Simulation summary

According to PBEsol, ThGeO4 (space group I41/amd) has a mean width of the phonons, as a share of their frequency, at 600 K by the Boltzmann equation in PBEsol of 3.2 %, a lattice thermal conductivity in its worst direction at 600 K by the Boltzmann equation in PBEsol of 4.92 W/(m K), a ratio of the best direction's lattice thermal conductivity to the worst's at 600 K by the Boltzmann equation in PBEsol of 1.11, a lattice thermal conductivity in its best direction at 600 K by the Boltzmann equation in PBEsol of 5.44 W/(m K), a free path beyond which half of the heat is carried at 600 K by the Boltzmann equation in PBEsol of 23.7 nm and a mean lattice thermal conductivity with one isotope of each element at 600 K by the Boltzmann equation in PBEsol of 5.10 W/(m K).